First-principles data

We ran r²SCAN on MoIr2Si3 (Pmc21) and found that its imaginary dielectric function ε2 (interband only) at 0.5 eV is 51, its imaginary dielectric function ε2 (interband only) at 0.75 eV is 41, its imaginary dielectric function ε2 (interband only) at 1 eV is 26, its imaginary dielectric function ε2 (interband only) at 1.25 eV is 20, its imaginary dielectric function ε2 (interband only) at 1.5 eV is 17 and its imaginary dielectric function ε2 (interband only) at 2 eV is 13.
When CsAgZnCl5 (C2/c) is calculated with r²SCAN+rVV10, the first-neighbor distance r(Zn–Cl) is 2.24 angstrom, the first-neighbor distance r(Ag–Cl) is 2.39 angstrom and the first-neighbor distance r(Cs–Cl) is 3.39 angstrom.
When Sr2ZnGe (P21/m) is calculated with r²SCAN, the first-neighbor distance r(Zn–Ge) is 2.70 angstrom, the first-neighbor distance r(Sr–Ge) is 3.26 angstrom and the first-neighbor distance r(Sr–Zn) is 3.26 angstrom.
We ran r²SCAN on YbWN3 (C2/c) and found that its m* of holes at 3° from the normal to (001) is 1.3 m₀, its hole effective mass at 3° from the a axis is 3.0 m₀ and its hole effective mass along b is 4.2 m₀.